Calculated properties

Na4Au2PSb in Amm2 was studied in optB88-vdW, where its computed minimum direct band gap equals 0.435 eV. Within DD-RSH-CAM, KAs4O6Br in P6/mmm, hexagonal is found to have a computed minimum direct band gap of 5.707 eV. HgZnS2 in Pna21 (+2% biaxial strain in the (001) plane) was studied in optB88-vdW, where its computed minimum direct band gap equals 0.657 eV. CdLuAsS in R3m, rhombohedral was studied in PBEsol, where its computed minimum direct band gap equals 1.210 eV.